According to r²SCAN, TcPt₃ [#221] (remark: the magnetic order is undecided) has a maximum atomic magnetic moment μ_max of 2.23 Bohr magnetons, a μ0M of 0.63 T, a magnitude of the spin polarisation of the Fermi-level density of states of 43 % and an energy of the lowest non-ferromagnetic order relative to the ferromagnetic state of 0.0 meV per magnetic atom.

At the r²SCAN level, a (130) slab of Nd₂HfBO₂N₃ [#62] shows a surface formation energy of 1.11 J/m^2.

According to r²SCAN, Nb2Mo2MnBeAlSi [P4/mbm] has a volume per atom of 14.4 Å^3/atom.

At the r²SCAN level, BaAc₂Al₂TiO₉ [#194] shows a ΔEf of -3.50 eV atom⁻¹.

At the r2SCAN+rVV10 level, a (131) slab of Ca₃Pb₂SnTe₆ [#12] shows a surface formation energy of 0.38 J/m^2.

At the r²SCAN level, HgTa₂O₆ [#60] shows a ΔEf of -2.48 eV atom⁻¹.

At the r²SCAN level, Y2Co14B [P42/mnm] shows a bulk elastic modulus of 156 GPa.

At the r2SCAN+rVV10 level, SnNb2SeS4 [P21/c] shows a volume per atom of 21.6 Å^3/atom.